Simulation summary

| crystal | symmetry | case | functional | remark | result |
|---|---|---|---|---|---|
| cubic Laves phase GdNi2 | - | neutral Ni vacancy (VNi), supercell of 24 atoms | PBEsol+DMFT | - | largest lasting moment of a d shell in the paramagnet 0.056 μB; largest instantaneous moment of a d shell 1.026 μB |
| Co1 Ge1 Mn1 | P6_3/mmc | Mg replacing Co (MgCo), 1 in every 12 substituted | PBEsol+DMFT | - | largest lasting moment of a d shell in the paramagnet 2.782 μB; largest instantaneous moment of a d shell 3.117 μB |
| N4 Ti3 V2 | C2/m | - | PBEsol+DMFT | - | largest lasting moment of a d shell in the paramagnet 0.157 μB; largest instantaneous moment of a d shell 1.805 μB; mass enhancement of the quasiparticles 1.239 |
| Co6 Ir1 Pt1 | Pmmm | neutral Pt vacancy (VPt), supercell of 32 atoms | PBEsol+DMFT | - | largest lasting moment of a d shell in the paramagnet 0.979 μB; largest instantaneous moment of a d shell 1.675 μB |
| K2AgCuF6 | I4/mmm | neutral K vacancy, 30-atom cell | PBEsol+DMFT | - | largest lasting moment of a d shell in the paramagnet 0.691 μB; largest instantaneous moment of a d shell 0.987 μB |
| Al2 Co2 Hf1 Ir2 Mn1 | P-4m2 | neutral Co antisite on the Hf site (CoHf), supercell of 32 atoms | PBEsol+DMFT | - | largest lasting moment of a d shell in the paramagnet 3.621 μB; largest instantaneous moment of a d shell 3.776 μB |
| Fe3 Ge2 Mn3 | P-6m2 | - | PBEsol+DMFT | - | largest lasting moment of a d shell in the paramagnet 2.691 μB; largest instantaneous moment of a d shell 3.115 μB |
| Co5 Ni1 S8 | I-4m2 | - | PBEsol+DMFT | - | largest lasting moment of a d shell in the paramagnet 0.460 μB; largest instantaneous moment of a d shell 1.565 μB |
| As1 Fe2 N1 Sr1 | Cmcm | - | PBEsol+DMFT | - | largest lasting moment of a d shell in the paramagnet 0.635 μB; largest instantaneous moment of a d shell 1.930 μB; mass enhancement of the quasiparticles 1.778 |
| Ba1 Ge2 Rh3 | P6/mmm | Al replacing Ge (AlGe), 1 in every 12 substituted | PBEsol+DMFT | - | largest lasting moment of a d shell in the paramagnet 0.045 μB; largest instantaneous moment of a d shell 1.119 μB |
| Co1 Cu5 Ni1 | I4mm | Al replacing Ni (AlNi), 1 in every 5 substituted | PBEsol+DMFT | - | largest lasting moment of a d shell in the paramagnet 1.094 μB; largest instantaneous moment of a d shell 1.658 μB |
| Co4 Ta1 Zr1 | F-43m | neutral Co vacancy (VCo), supercell of 24 atoms | PBEsol+DMFT | - | largest lasting moment of a d shell in the paramagnet 0.330 μB; largest instantaneous moment of a d shell 1.516 μB |
| Co1 Ta2 Ti2 | I4/mmm | neutral Ta vacancy (VTa), supercell of 25 atoms | PBEsol+DMFT | - | largest lasting moment of a d shell in the paramagnet 0.338 μB; largest instantaneous moment of a d shell 1.633 μB |
| B1 Ni2 Pd1 | Cmcm | - | PBEsol+DMFT | - | largest lasting moment of a d shell in the paramagnet 0.096 μB; largest instantaneous moment of a d shell 1.035 μB; mass enhancement of the quasiparticles 1.386 |
| MnFe2Ni | P-6m2 | - | PBEsol+DMFT | - | largest lasting moment of a d shell in the paramagnet 0.558 μB; largest instantaneous moment of a d shell 2.032 μB; mass enhancement of the quasiparticles 1.709 |
| Cr1 La1 Se3(010) surface | Pnma | 5.9 Å thick film | PBEsol+DMFT | - | largest lasting moment of a d shell in the paramagnet 3.286 μB; largest instantaneous moment of a d shell 3.508 μB |
| Ge2 Rh4 Y1 | P4_2/mnm | - | PBEsol+DMFT | - | largest lasting moment of a d shell in the paramagnet 0.076 μB; largest instantaneous moment of a d shell 1.227 μB; mass enhancement of the quasiparticles 1.142 |
| Al8 Fe1 Mn1 Pd4 | P2/m | - | PBEsol+DMFT | - | largest lasting moment of a d shell in the paramagnet 2.634 μB; largest instantaneous moment of a d shell 2.982 μB |
| double perovskite Sc2MnNiO6 | - | - | PBEsol+DMFT | not the ground state | largest lasting moment of a d shell in the paramagnet 2.945 μB; largest instantaneous moment of a d shell 3.132 μB |
| Cd1 Cu2 Ge1 Te4 | I-42m | Ni replacing Cu (NiCu), 1 in every 8 substituted | PBEsol+DMFT | - | largest lasting moment of a d shell in the paramagnet 0.824 μB; largest instantaneous moment of a d shell 1.040 μB |
| wurtzite CdSe | P63mc | Ti substituting for Cd, 25% Ti | PBEsol+DMFT | - | largest lasting moment of a d shell in the paramagnet 1.944 μB; largest instantaneous moment of a d shell 2.115 μB |
| CaMnRuGe2 | I-4m2 | - | PBEsol+DMFT | - | largest lasting moment of a d shell in the paramagnet 2.737 μB; largest instantaneous moment of a d shell 3.087 μB |
| IrNi5 | P-62m | neutral Ir vacancy, 36-atom cell | PBEsol+DMFT | - | largest lasting moment of a d shell in the paramagnet 0.408 μB; largest instantaneous moment of a d shell 1.061 μB |
| Ba3 O9 Ru2 Zr1 | P6_3/mmc | Mn replacing Ru (MnRu), 1 in every 4 substituted | PBEsol+DMFT | - | largest lasting moment of a d shell in the paramagnet 2.935 μB; largest instantaneous moment of a d shell 3.146 μB |